Calculated properties

the gas-phase dissociative electron attachment e⁻ + Ru(EtCp)Me(CO) → RuMe(CO) + EtCp⁻ | ωB97M-V//ωB97X-D3(BJ) (remark: not checked against measurements) | thermochemical threshold at 0 K: 2.16 eV
gas-phase dissociative electron attachment e⁻ + AsH2Et → AsHEt⁻ + H | B2GP-PLYP-D3(BJ)//ωB97X-D3(BJ) (remark: not checked against measurements) | thermochemical threshold at 0 K: 2.09 eV
the gas-phase dissociative electron attachment e⁻ + ClO3 → ClO2⁻ + O | ωB97M-V//ωB97X-D3(BJ) (remark: not checked against measurements) | thermochemical threshold at 0 K: -0.61 eV
the gas-phase ion-pair formation e⁻ + CF3CH2I → CH2ICF2⁺ + F⁻ + e⁻, parent molecule: 1,1,1-trifluoro-2-iodoethane | ωB97M-V//ωB97X-D3(BJ) (remark: not checked against measurements) | thermochemical threshold at 0 K: 9.56 eV